YPd5Si (P4/mmm, tetragonal)
functional: HSE
ΔEf: -1.02 eV per atom

magnesium acetylide (MgC2) (P6/mmm, hexagonal), with the lattice vectors of MgB2
functional: r²SCAN
mean density of states in a window of roughly ±0.2 eV centred on EF: 0.413 states/eV per atom
avg. Fermi velocity vF: 7.709 10⁵ m/s

In2Al3Sb5 (Imm2, orthorhombic)
functional: GGA-PBEsol
lowest Γ-point phonon frequency excluding acoustic modes (imaginary reported as negative): 37.97 cm^-1

La2Ag6AlGa3 (P-6m2), on the lattice of Sr2Ag6AlGa3
functional: r²SCAN
mean density of states in a window of roughly ±0.4 eV centred on EF: 0.551 states/eV per atom

Ti2CuPd5 (I4/mmm, tetragonal)
functional: PET-OMat-S (machine-learned potential)
remark: doubtful: the cell and its end members may not have kept one structure
ΔE_mix vs. Pm-3m TiPd3 and Pm-3m TiCu3: -7.699 meV/atom

AgZn2 (P-3m1, trigonal)
functional: PET-OMat-S (machine-learned potential)
ΔEf: -0.02 eV per atom

rhombohedral aluminum carbide, (11-20) biaxial strain, ε∥ = +1.5%, ε⊥ = 0
functional: GGA-PBEsol
energy difference ΔE with respect to the unstrained lattice: 6.051 meV/atom
mean in-plane stress (negative in compression): 5.689 GPa

L12 TiCo3, biaxially strained by +2.4% in the (110) plane
functional: LAK
remark: doubtful
mean density of states in a window of roughly ±0.2 eV centred on EF: 0.662 states/eV per atom
avg. Fermi velocity vF: 2.944 10⁵ m/s
spin polarization near EF: -87.48 %
largest on-site spin moment: 1.476 μB

BaAgZnAs2 (I-4m2, tetragonal)
functional: HSE
mean density of states in a window of roughly ±0.2 eV centred on EF: 0.351 states/eV per atom

BaNiGa2 (R-3m)
functional: r²SCAN
calculated electronic band gap: 0.00 eV

Y6MoO12 (R-3, rhombohedral)
functional: DFT-LDA
hole effective mass (harmonic mean over directions): 2.110 m0

AuAlSe2 (P2/c, monoclinic)
functional: mBEEF
remark: doubtful: it includes the strain energy of another functional's geometry
ΔEf: -0.56 eV per atom

ZrAgCu4 (F-43m)
functional: r²SCAN
mean density of states in a window of roughly ±0.2 eV centred on EF: 0.523 states/eV per atom

NaSr4B3N6 (Im-3m, cubic)
functional: HSE
calculated smallest valence-to-conduction band gap at the same k-point: 3.903 eV

lutetium niobate (LuNbO4) (F-43m, cubic)
functional: DD-RSH-CAM
calculated electronic band gap: 9.02 eV

TiCoPtGa (I-4m2, tetragonal)
functional: BLYP
mean atomic volume: 14.6 Å3/atom

CaAg2AlS4 (I-42m, tetragonal)
functional: r²SCAN
remark: doubtful: the average over energy may be far from the value at the Fermi level itself, and can even change the other way
mean density of states in a window of roughly ±0.2 eV centred on EF: 0.325 states/eV per atom

CaLaGa2Si2 (P-3m1, trigonal)
functional: HSE
calculated electronic band gap: 0.00 eV

Zr2AuAg (P4mm)
functional: GGA-PBEsol
compression modulus: 133 GPa

iodine (I) (P2/c, monoclinic), biaxially strained by -1% in the (001) plane
functional: rVV10
d_max from I to its first coordination shell: 3.005 angstrom
perpendicular strain ε⊥ along the (001) normal: 1.322 %

SrO3 (Aea2, orthorhombic)
functional: r2SCAN+D4
hole effective mass (harmonic mean over directions): 2.078 m0

InBPAs (P3m1, trigonal)
functional: DFT-LDA
remark: without LO-TO splitting
highest Γ-point phonon frequency: 702 cm^-1

Sr3Sc2O6 (I4/mmm, tetragonal)
functional: r²SCAN
hole effective mass (harmonic mean over directions): 1.300 m0

TiPtS2Se2 (P-3m1, trigonal)
functional: rev-vdW-DF2
mean density of states in a window of roughly ±0.2 eV centred on EF: 0.366 states/eV per atom